Simulation summary

With DD-RSH-CAM, we obtain for BeO [P42/mnm] a calculated band gap of 11.3 eV. As measured, BeO (wurtzite, P63mc) has a band gap of 10.63 eV (77 K, direct). With GW (G0W0 from r²SCAN), we obtain for CdGeTe4Tl2 [I-42m] (start: r²SCAN) a calculated band gap of 1.2 eV.